Simulation summary

[HSE06 hybrid DFT] cubic PbTiO3 [Pm-3m], started as Pm-3m: calculated minimum direct band gap = 2.705 eV
[PBE+SOC] InBN2 [No. 156]: calculated minimum direct band gap = 0.827 eV
[PW91] gallium selenide, two-dimensional crystal, uniaxial strain of -1% parallel to the shortest primitive vector: calculated minimum direct band gap = 1.989 eV
[PBE0@PBE] MgGa2S2Se2 [No. 5]: calculated minimum direct band gap = 3.952 eV